DFT results

| Formula | Symmetry | System | Theory | Remark | Result |
|---|---|---|---|---|---|
| InGaZnO4 in non-crystalline form | - | reaction Zn-O + HCl → Zn-Cl + H-O of one molecule with one Zn-O bond, at one 1.95 Å bond picked as typical, with the attacked Zn bonded to 4 O, and the leaving O to 2 Zn and 2 In at angles of 93°, 93° and 127° to the bond, before the molecule comes | r2SCAN+rVV10 | a learned potential made the glass | Bader charge of the attacked Zn 1.31 e; Bader charge of the leaving O -1.27 e |
| YF3(010) with one added YF3 unit | - | reaction Y(acac)2* + F* + Hacac(g) → Y(acac)3* + HF(g) at the added Y atom (originally bonded to 6 F), 1.66 nm² cell | r2SCAN+rVV10 | not checked against measurements | reaction energy of the ligand's uptake 0.17 eV |
| α-Al2O3 | - | Co_i, charge 0, spin 1/2, about C1 symmetry, nucleus: Al with 5 O at 1.81 to 2.22 Å and 1 Co at 2.07 Å, 2.07 Å from the atom with the most spin | DD-PBE0 on HSE06 geometries | this charge is never the stable one | quadrupole coupling eQVzz/h of ²⁷Al -19.1 MHz; net spin on the atom (in its Voronoi cell) -0.110 electrons |
| shorted parallel-plate capacitor made of (0001)-oriented WZ Al0.67Sc0.33N and (111)-oriented, titanium-terminated TiN electrodes | - | 8 cation planes thick, ordered alloy with zigzag chains of the rarer cation, rock-salt TiN strained to fit the film, abrupt single-domain model, with Al in place of all the outermost cations at its top interface, polarized toward the top interface | r2SCAN+rVV10 | not checked against measurements; the electrode is strained by up to 5.6% | out-of-plane electric field in the film (negative if it opposes the polarization) 6.4 MV/cm |
| α-GaN | - | Fe_i migration, path: the lowest for long-range travel within one plane, charge +1 | r²SCAN | a rival form or path lies close; the supercell may bias an open shell's anisotropy; not checked against measurements | slope of the migration barrier with tensile biaxial strain in the (001) plane -4 meV/%; slope of the migration barrier with tensile strain under uniaxial stress along [100] (minimum over orientations) -31 meV/%; slope of the migration barrier with tensile strain under uniaxial stress along [100] (maximum over orientations) 46 meV/% |
| isolated Ir adatom on Al(111) under 3% biaxial tensile strain | - | - | r2SCAN+rVV10 | the adatom is metastable, as it's lower once it enters or rearranges the surface; it's partly embedded in the top layer | distance to the nearest Al atom (at its lowest site) 2.30 Å; height above the clean surface's outermost atom (at its lowest site) 0.66 Å; magnitude of its Hirshfeld spin moment (at its lowest site) 0.00 μB |
| [ReO2(C6H6O7)(OH)(H2O)](aq) | - | octahedral, singlet, ligand bound by 1 alcohol O and 1 carboxyl O, protonated at carboxyl O ×2; ligand, in any protonation state: citrate | ωB97M-V/SMD//B3LYP-D4 with 12 explicit outer waters | a species may have a lower form | total intrinsic atomic orbital charge on the outer waters 0.30 e |
| a-In-Zn-O (cation ratio In:Zn = 1:2) | - | O atom (bonded to 3 In and 1 Zn; 3.19 Å from the defect) at an O vacancy (charge 0; the missing O was bonded to 1 In and 3 Zn; nearest metals Zn at 1.6 Å, In at 1.6 Å, Zn at 2.2 Å, Zn at 2.8 Å and In at 3.3 Å) | r²SCAN | such values missed their lab check; a learned potential made the glass; it may ionize in a larger cell; the sign means little, as η is near 1 | quadrupole coupling C_Q of ¹⁷O 2.35 MHz; field-gradient asymmetry η 1 |
| Fe at the Mo/TiN coincidence phase boundary, (110) plane of Mo against the Ti-terminated (111) plane of TiN | - | area per solute 0.98 nm², supercell with 14:13 surface cells, rotation angle 0.8°, in-plane strains in TiN of 0.2% and -2.7% | RPBE | not checked against measurements; an idealized interface, with no sites tried inside the TiN | segregation energy from a substitutional site in bulk Mo (negative if bound) (most stable site) -0.17 eV |
| O vacancy near the interface of amorphous SiO2 on one-layer MoS2 | - | 2.5 Å into the amorphous SiO2 from interface 1, total charge 0, reaction: Si-Si + NH3 → Si-NH2 + H-Si | RPBE | one path at one site in one model; not checked against measurements | forward barrier 1.62 eV; reverse barrier 2.48 eV; reaction energy (final less initial state) -0.86 eV |
| gas-phase abstraction Hf(N(CH3)2)3Cp + H → Hf(CH3NCH2)(N(CH3)2)2Cp + H2 | - | - | transition-state theory with Eckart tunneling on ωB97M-V//ωB97X-D3(BJ) | not checked against measurements | log10 of the rate constant in cm³ molecule⁻¹ s⁻¹ (100 °C, high-pressure limit) -12.3; log10 of the rate constant in cm³ molecule⁻¹ s⁻¹ (200 °C, high-pressure limit) -12.0; log10 of the rate constant in cm³ molecule⁻¹ s⁻¹ (300 °C, high-pressure limit) -11.7; log10 of the rate constant in cm³ molecule⁻¹ s⁻¹ (400 °C, high-pressure limit) -11.5 |
| single W adatom on a single pseudomorphic layer of Rh on Ir(111) | - | - | r2SCAN+rVV10 | the program warned about an electronic state; the added element's arrangement is assumed | distance to the nearest Rh atom (at its lowest site) 2.28 Å; height above the clean surface's outermost atom (at its lowest site) 1.64 Å; Bader charge (at its lowest site) 0.76 e; magnitude of its Hirshfeld spin moment (at its lowest site) 0.00 μB; energy in the hcp hollow less that in the fcc hollow -0.259 eV |
| adsorbed CH3C(CH2)NH2 → adsorbed CH3C(CH)NH2 + adsorbed H on θ-CuAl2(101) with Al/Cu termination | - | - | r2SCAN+rVV10//rev-vdW-DF2 | the same calculation in rev-vdW-DF2 missed its lab check | activation barrier from the adsorbed reactant 1.07 eV; energy of the transition state relative to the gas-phase reactant -0.12 eV |
| a-In-Zn-O (cation ratio In:Zn = 5:1) | - | 102 O atoms, pristine, quenched model 3 | r²SCAN | not checked against measurements; a learned potential made the glass | standard deviation over atoms of the initial-state O 1s shift 0.34 eV; lowest initial-state O 1s binding-energy shift (relative to their mean) -0.94 eV; highest initial-state O 1s binding-energy shift (relative to their mean) 0.75 eV |
| 4H-SiC | P63mc | vanadium (V, which isn't a vacancy) on Si's site next to interstitial H, 4H polytype, charge -2, spin 1, on the quasi-cubic site of Si, about Cs symmetry, nucleus: Si with 4 C at 1.82 to 1.90 Å, 3.11 Å from the atom with the most spin, mean of 2 alike | DD-PBE0 on HSE06 geometries | the isotropic part lacks core polarization | isotropic ²⁹Si hyperfine coupling a -17.9 MHz; axial ²⁹Si hyperfine coupling b (A∥ = a + 2b) -0.95 MHz |
| Ru | P6_3/mmc | atomic bromine adsorbed on the (0001) surface, close-packed type A step with a fourfold microfacet, unreconstructed (01-19) vicinal slab, step types alternating between A and B, terraces of mean width 10.5 Å, 8.1 Å of step length per Br atom, step-bound Br in 2-fold coordination with step-edge Ru | GGA-PBEsol | converged only to about 0.04 eV | change in the work function from the clean surface's 0.03 eV |
| β-Ga2O3 | - | (S_O–Li_Ga) defect complex, charge +2, at a 6-fold site of Ga and a 4-fold site of O, C1 but nearly Cs symmetry, atom: the defect's S, with 2 O, 1 Li and 1 Ga as neighbours | r²SCAN | - | on-site force constant (stiffest axis, with all other atoms held) 36.5 eV/Å²; on-site force constant (middle axis, with all other atoms held) 34.0 eV/Å²; on-site force constant (softest axis, with all other atoms held) 13.8 eV/Å² |
| bcc Ta | - | Ga_Ta | r²SCAN | the same calculation in PBEsol missed its lab check | relaxation volume -2.7 Å³; slope of the formation energy with tensile biaxial strain in the (110) plane 33 meV/%; slope of the formation energy with tensile strain under uniaxial stress along [100] 9 meV/% |
| zinc-blende Si0.5Ge0.5 | - | (v_Si–B_Si) defect complex, chemically ordered alloy, total spin moment of 0 μ_B in the +1 charge state and 1 μ_B in the 0 charge state | HSE | the same atoms are lower as another defect | transition level above valence band (+1/0) 0.14 eV; transition level below conduction band (+1/0) 0.95 eV |
| rutile GeO2 | P4_2/mnm | (v_Ge–Sn_Ge) defect complex, at the global minimum of its migration energy profile | GGA-PBEsol | a rival form or path lies close; not checked against measurements | lowest principal value of the elastic dipole (positive if it expands the crystal) (charge -4, Fermi level at the valence band top) 19.2 eV; middle principal value of the elastic dipole (positive if it expands the crystal) (charge -4, Fermi level at the valence band top) 23.3 eV; highest principal value of the elastic dipole (positive if it expands the crystal) (charge -4, Fermi level at the valence band top) 30.9 eV |
| Ta2N | P-31m | Br_i migration, along the fastest diffusion direction, in the (001) plane | RPBE + harmonic transition-state theory on rescaled r2SCAN geometries and vibrations | not checked against measurements; the lowest interstitial has a host atom off its site, which may take a high barrier to reach; in the undisturbed crystal it would dissolve less, bind to vacancies more strongly and perhaps move faster; the small cell strains the interstitial, raising its energy; the small cell strains the saddle, raising its energy; most of the impurity would be trapped at vacancies, so a measured diffusivity would be lower; reaching this path from the most stable site may cost more | log10 of the diffusivity in m²/s (100 °C) -15.4; log10 of the diffusivity in m²/s (400 °C) -11.9; log10 of the diffusivity in m²/s (800 °C) -10.3; activation energy of diffusion (Arrhenius slope at 400 °C) 0.58 eV; log10 of the diffusion prefactor D0 in m²/s (400 °C) -7.6 |
| TiSi2 | Cmcm | B bound to the Si vacancy, lowest-energy Si site, B coordinated by 2 Si and 6 Ti | r²SCAN | - | vibrational energy ħω of B in the fixed host (lowest of three modes) 42 meV; vibrational energy ħω of B in the fixed host (middle of three modes) 49 meV; vibrational energy ħω of B in the fixed host (highest of three modes) 70 meV |
| the reactant complex of the gas-phase ligand exchange WH2(O)F2 + AlH3 → WH3(O)F + AlH2F | - | singlet | PW6B95-D3(BJ)//ωB97X-D3(BJ) | not checked against measurements | enthalpy at 298 K relative to the separated reactants -156.0 kJ/mol |
| α-cristobalite SiO2(101) surface with 4.9 single silanol groups per nm² | - | band of the torsion of OH bonded to Si (one mode per cell) at the reacting site after the step O-SiMe3* + ZrCl4 → O-ZrCl3* + SiMe3Cl (earlier: SiMe3(NMe2) binds at O-H and loses NMe2 as HNMe2), cell area 1.6 nm² | GGA-PBEsol | not checked against measurements; the product may have lower forms | infrared intensity (per cell, field normal to the surface) 3.8 km/mol |